1. LiAuSn [P6$_{3}$/mmc, hexagonal], r2SCAN-relaxed structure: PBEsol ρ₀λ product along a (constant mean free path approximation) 15.8 ×10⁻¹⁶ Ω m², (ρ₀λ)_c, constant mean free path 10.2 ×10⁻¹⁶ Ω m², resistivity × mean free path (constant MFP, based on direction-averaged conductivity) 13.4 ×10⁻¹⁶ Ω m²
2. the reactant complex of the gas-phase silylation Ni(CH2CHCH2)2 + Si2H6 → Ni(CH2CHCH2)(SiH3) + SiH3CH2CHCH2, singlet: ωB97X-D3(BJ) relative entropy at 298 K and 1 bar (vs. separated reactants) -175.1 J/(mol K), r_Ni–Si (extra reactant–reactant bond) 2.23 Å, Ni–Si Mayer BO (additional inter-reactant bond) 0.68, r_C–Si (extra reactant–reactant bond) 2.66 Å, C–Si Mayer BO (additional inter-reactant bond) 0.24, q$_{Hirshfeld}$ (first reactant fragment) 0.16 e
3. free-standing rutile (P42/mnm) SnO$_{2}$(101) slab with 5 cation layers, without adsorbed species: r2SCAN+rVV10 (remark: not checked against measurements) average surface M–O_2c bond length 1.99 Å, average Bader charge of 2-fold coordinated surface O -1.20 e, average surface M–O_3c bond length 2.13 Å, average Bader charge of 3-fold coordinated surface O -1.26 e
4. ZrO$_{2}$ (zirconia) [P4$_{2}$/nmc, tetragonal], cobalt interstitial defect: HSE06 (remark: a lower state may be missing; less sure for a partly filled d or f shell; a charge may not be stable; the host's gap may be too narrow; this method missed its lab check) (+/0) CTL above the VBM 5.34 eV, (+/0) CTL below the CBM 0.40 eV, (0/−) CTL above the VBM 5.36 eV, (0/−) CTL below the CBM 0.38 eV
5. Cu [Fm-3m], (301) surface, unreconstructed, vicinal to (100): RPBE on rescaled PBEsol geometries (remark: not checked against measurements) vacuum work function 4.19 eV [experiment: Cu (Fm-3m): work function = 4.59 eV]
6. O-deficient site (V_O) with 2 H added, close to the a-Al$_{2}$O$_{3}$/a-InGa$_{3}$Zn$_{2}$O$_{8}$ interface, distance from interface 1 into the amorphous Al$_{2}$O$_{3}$: 0.7 Å: HSE06 (remark: one site in one model) total spin magnetization in charge state +2 0.00 μB
7. Si (silicon), zinc–boron complex (Zn$_{\mathrm{Si}}$–B$_{\mathrm{Si}}$), charge 0, spin 1/2, about Cs symmetry, nucleus: B with 3 Si at 2.04 Å, part of the defect, 4.29 Å from the atom with the most spin: HSE06 (remark: the ground state is unsure; probably depends on the cell's size; in a test radical the isotropic part was over 25% off the all-electron value) principal ¹¹B hyperfine coupling constant of smallest magnitude -0.02 MHz, ¹¹B principal hyperfine component A$_{2}$ (intermediate in magnitude) 1.40 MHz, largest-magnitude principal value of the ¹¹B hyperfine tensor -1.66 MHz, core-polarization correction to the ¹¹B Fermi-contact hyperfine coupling -1.05 MHz
8. Σ13 (31-40) twin boundary in WC-type MoP: PBEsol (remark: not checked against measurements) work of separation, W$_{sep}$ 4.06 J/m²
9. gaseous AlMe(NMe3)⁺, doublet, cation of: methyl(trimethylamine)aluminium: ωB97X-D3(BJ) zero point energy (ZPE) 4.350 eV
10. amorphous AlOF, top Al atom (originally bonded to 4 F and 2 O) carrying 1 OCH3 (the surface has 1 F fewer), in a rebuilt form of the surface, 1.39 nm² cell: r2SCAN+rVV10 (remark: one site of one small amorphous model) QTAIM charge of the Al atom 2.62 e, total Bader charge on the ligands -0.85 e, outward shift of the Al atom 0.04 Å, length of the shortest bond between Al and a surface atom 1.84 Å, number of surface bonds retained by the Al atom 4
11. the gas-phase dissociative ionization e⁻ + ClNO → NO + Cl⁺ + 2 e⁻: PBE0-D3(BJ)//ωB97X-D3(BJ) (remark: not checked against measurements) 0 K thermochemical limit for the reaction 14.64 eV
12. Al$_{6}$Re [Cmcm, orthorhombic], carbon interstitial defect: r2SCAN (remark: a host atom left its site as it relaxed) relaxation volume V$_{rel}$ calculated with a supercell of 224 lattice sites 4.6 Å^3, minimum interatomic distance between the defect atom and Al 1.99 Å
13. (110) surface of RuAl with 9.0 terrace F per nm², etch step *AlF2 + *F → AlF3(g) (the Al is an adatom, and takes F from the terrace), 1.00 nm² slab cell: RPBE//r2SCAN+rVV10 (remark: not checked against measurements; its electronic state is in doubt; other bonds change too; r2SCAN+rVV10's magnetism here may be an artefact) barrier height measured from the initial state of the reaction path 0.95 eV, energy barrier of the back reaction from the adsorbed products 0.61 eV, overall activation energy with desorption included, taken as the largest climb from any state to a later one 1.11 eV
14. h-BN-like AlN with 16.7% Nd substitution on the cation sublattice, layers constrained to be planar, zero pressure, one Al$_{40}$Nd$_{8}$N$_{48}$ SQS: LDA (remark: not checked against measurements) energy relative to the wurtzite phase 255.7 meV per formula unit
15. initially clean Al(111) after adsorption of 7.3 H atoms per nm², removal of one surface atom as AlH3(g), 0.83 nm² slab cell: r2SCAN+rVV10 (remark: not checked against measurements; a rebuilt layer, which a real surface needn't reach; an upper bound) removal energy at the easiest site found, with any ligands taken from the surface 1.74 eV
16. a-InGaZnO$_{4}$ model prepared by cooling at 270 K/ps, Ga atom (bonded to 5 O; to 4 O without the defect; 2.69 Å from the defect) at an O vacancy (charge 0; the missing O was bonded to 1 Ga and 2 Zn; nearest metals Ga at 1.5 Å, Zn at 1.7 Å, Zn at 1.9 Å, Ga at 2.7 Å and Ga at 2.7 Å): LAK on r2SCAN geometries (remark: such values missed their lab check; a learned potential made the glass; includes a lasting rearrangement of the glass) ⁷¹Ga quadrupolar coupling constant C_Q -25.6 MHz
17. adsorbed RuH$_{2}$(PF$_{3}$)$_{4}$ + adsorbed H → adsorbed RuH(PF$_{3}$)$_{4}$ + adsorbed H$_{2}$ on Ru/Si-terminated CsCl-type RuSi(110): harmonic transition-state theory on RPBE//rev-vdW-DF2 (remark: only an estimate, as no saddle converged) log10 of the forward rate coefficient in s⁻¹ per surface site at 200 °C, for unit coverages of the reactants 7.6, log10 of the forward rate coefficient in s⁻¹ per surface site at 300 °C, for unit coverages of the reactants 8.5, log10 of the forward rate coefficient in s⁻¹ per surface site at 400 °C, for unit coverages of the reactants 9.1, log10 of the reverse rate constant in s⁻¹ at 300 °C, per site at unit coverages 9.2
18. surface reaction Co(CO)$_{3}$_ads → Co(CO)$_{2}$_ads + CO_ads over Co(0001): harmonic transition-state theory on r2SCAN+rVV10//rev-vdW-DF2 (remark: the same calculation in rev-vdW-DF2 missed its lab check on barriers; a ligand is bound by another atom than usual; the program warned about an electronic state) log10 k$_{fwd}$ (s⁻¹) at 200 °C 9.2, log10 k$_{fwd}$ (s⁻¹) at 300 °C 9.8, log10 k$_{fwd}$ (s⁻¹) at 400 °C 10.2
19. methyl-functionalized amorphous SiO$_{2}$ (model of SiOCH) with 2.8 Si-CH$_{3}$/nm² and 1.4 OH/nm², reaction O-H* + butanal → O-(butanal·H)*, surface cell area 1.45 nm², p = 10 Pa: transition-state theory on optB88-vdW//r2SCAN+rVV10 (remark: r2SCAN+rVV10 missed its lab check on sticking probabilities; one patch of a glass that a learned potential made; the slab may have a lower form) Arrhenius activation energy for reaction from the adsorbed state (250 °C) 1.62 eV, common logarithm of the forward reaction rate coefficient (per second, from the adsorbed state) at 250 °C -3.4, log10 k$_{r}$ (reverse reaction, k$_{r}$ in s⁻¹) at 250 °C -0.4, log10 of the site-normalized forward reaction rate in s⁻¹ at 250 °C, treating the reaction as irreversible -7.7
20. interstitial O$_{2}$ in an amorphous In–Ga–Zn oxide with atomic ratio In:Ga:Zn = 1:2:1, at a site beside a void where it rests at charge 0 as a triplet O2 molecule, with O bonded to In at 2.59 Å, and O bonded to In at 2.45 Å, Fermi level at the conduction band minimum, against O2 gas: DD-PBE0 (remark: a learned potential made the glass; not checked against measurements, and a related check on crystals missed; without dispersion; one site in one model) formation energy at charge 0 0.72 eV, formation energy at charge -2 -2.09 eV
21. gas-phase ion-pair formation e⁻ + ZnMe(SiH3) → Zn(SiH3)⁺ + CH3⁻ + e⁻: r2SCAN-D4//ωB97X-D3(BJ) (remark: not checked against measurements) 0 K thermochemical limit for the reaction 9.99 eV
22. wurtzite GaN with Y on 16.7% of the cation sites, (0001) film at 0% biaxial strain, one quasi-random Ga40Y8N48 cell, single domain: r2SCAN+rVV10 (remark: this method missed its lab check) clamped-film piezoelectric coefficient d$_{33}$,f along the film normal 4.80 pm/V
23. non-crystalline In–Ga–Zn oxide with [In]:[Ga]:[Zn] = 2:1:3, O atom (neighbours In at 2.00 Å (which has 6 O), In at 2.09 Å (5 O), In at 2.10 Å (6 O); 3.38 Å from the defect) at an O vacancy holding one H (charge +1; as H on metal; the missing O was bonded to 2 In and 2 Zn; nearest metals In at 1.9 Å, Zn at 1.9 Å, In at 2.4 Å, Zn at 2.4 Å and Zn at 3.7 Å): r2SCAN ΔSCF (remark: not checked against measurements; a learned potential made the glass; without the cell's charged background, about 0.2 eV higher per unit of positive charge) oxygen 1s core-level binding energy minus its mean value in the film without defects -0.55 eV
24. loss of one H atom from adsorbed CH$_{3}$C to the Ir(111) surface, leaving CH$_{2}$C* and H*: r2SCAN+rVV10//rev-vdW-DF2 (remark: not checked against measurements) surface reaction energy ΔE, each adsorbate in its own cell 0.08 eV